monoclinic Na3PuI6 (C2)
functional: r²SCAN+U
distance to the convex hull: 3 meV atom⁻¹
crystal density: 4.44 g/cm³

tetragonal La2ZrIr4Ge3 (P-4m2)
functional: r2SCAN
main component Vzz of the EFG tensor at La: 6.58 ×10²¹ V/m²
asymmetry parameter of the electric field gradient at La: 0.49
modulus of the lanthanum nuclear quadrupole coupling e²Qq/h: 32.8 MHz
highest nuclear quadrupole resonance frequency of lanthanum: 6.85 MHz
main component Vzz of the EFG tensor at Zr: 4.61 ×10²¹ V/m²
asymmetry parameter of the electric field gradient at Zr: 0.00

monoclinic KHPo (Pm)
functional: r²SCAN+rVV10
number of electrons in occupied 3p states per K atom: 6.0
EF-referenced center of mass of the occupied K 3p partial DOS: -14.16 eV
number of electrons in occupied 1s states per H atom: 1.0
EF-referenced center of mass of the occupied H 1s partial DOS: -7.19 eV
number of electrons in occupied 6p states per Po atom: 4.7
EF-referenced center of mass of the occupied Po 6p partial DOS: -1.34 eV

Fe2PtCu (I4/mmm)
functional: r2SCAN
Fe spin moment magnitude (with SOC): 3.12 μB
Pt spin moment magnitude (with SOC): 0.39 μB
net spin moment with SOC: 6.51 μB per formula unit

orthorhombic Mn2RhCu (Pmm2)
functional: r2SCAN
wavelength of the reflectance dip: 460 nm
dip reflectance: 55 %

tetragonal Ca2Zn3Al4Sn (P-4m2)
functional: r2SCAN
shortest Zn–Al bond length: 2.47 Å
shortest Al–Sn bond length: 2.72 Å
shortest Ca–Zn bond length: 3.21 Å

monoclinic Ba4Sn2O (P2_1/m)
functional: r2SCAN
mean atomic volume: 39.4 Å³/atom

orthorhombic RuPdZnGa (Pmmm)
functional: r2SCAN
ωp: 5.12 eV
Fermi velocity vF (rms): 6.39 ×10⁵ m/s
ρ·λ: 13.0 ×10⁻¹⁶ Ω m²
smallest principal plasma frequency: 4.07 eV
maximum plasma frequency: 5.91 eV
best-axis ρλ: 10.6 ×10⁻¹⁶ Ω m²

monoclinic ordered Rb0.5K0.5BeCl3 (C2/c)
functional: r²SCAN+rVV10
modulus of the potassium nuclear quadrupole coupling e²Qq/h: 1.31 MHz
highest nuclear quadrupole resonance frequency of potassium: 0.720 MHz
main component Vzz of the EFG tensor at Be: 0.98 ×10²¹ V/m²
asymmetry parameter of the electric field gradient at Be: 0.06
modulus of the beryllium nuclear quadrupole coupling e²Qq/h: 1.25 MHz
highest nuclear quadrupole resonance frequency of beryllium: 0.625 MHz

triclinic Co4Ni7Ir (P-1)
functional: r2SCAN
elastic constant C11: 420 GPa
elastic constant C12: 161 GPa
elastic constant C13: 114 GPa
elastic constant C22: 384 GPa
elastic constant C23: 133 GPa
elastic constant C33: 438 GPa

orthorhombic Pd3Ag (Cmmm)
functional: r2SCAN
mean atomic volume: 15.4 Å³/atom

hexagonal CaZn2Al3 (P6/mmm)
functional: r2SCAN
mean atomic volume: 18.6 Å³/atom